| crystal | system | theory | shortest O–Rh bond length between adsorbate and surface [angstrom] | longest C-H bond length in the adsorbate [angstrom] | r(C–O) within the adsorbate [angstrom] | r(O–H) within the adsorbate [angstrom] |
|---|---|---|---|---|---|---|
| CH3OH adsorbed on Rh(211) with a precoverage of 2.8 CH2CHCH2 nm⁻² | 1.07 nm² cell | rev-vdW-DF2 | 2.33 | 1.11 | 1.44 | 0.99 |